First-principles data

gadolinium silver oxide (GdAgO2) in R-3m, no. 166 was studied in DD-RSH-CAM, where its calculated band gap equals 4.56 eV.
Cd2GeSe4 in I-4, no. 82 was studied in HSE06, where its lowest optical phonon at the zone centre (negative if imaginary) equals 55.28 cm⁻¹.
Within LDA, the Mg-Sc-Cu compound MgScCu4 in F-43m, no. 216 (remark: doubtful: it includes the strain energy of another functional's geometry) is found to have a formation energy of -0.23 eV/atom.
the La-Au-Zn compound LaAuZn2 in R3m, no. 160 was studied in PBEsol, where its volume equals 21.0 Å³/atom.
Within WC, Al2WO6 in P-31m (-3.6% biaxial strain in the (0001) plane) is found to have a calculated band gap of 2.73 eV.
Within PET-OMat-S (machine-learned potential), BiLaNa2Se2S2 in P2/m, no. 10 is found to have a bulk modulus of 35 GPa.
Within LDA, hafnium titanium sulfide (HfTi3S8) in R-3m, no. 166 is found to have a shear modulus (Hill average) of 32.42 GPa, a Young's modulus (Hill average) of 81.45 GPa, a Poisson's ratio (Hill average) of 0.256, a longitudinal speed of sound in a polycrystal of 4.812 km/s, a transverse speed of sound in a polycrystal of 2.755 km/s and an elastic Debye temperature of 343.0 K.
Within PBEsol, the Ta-Nb-Ni-Pd compound Ta4Nb4NiPd3 in I4mm, no. 107 (at 1.5 GPa) is found to have a volume of 16.1 Å³/atom.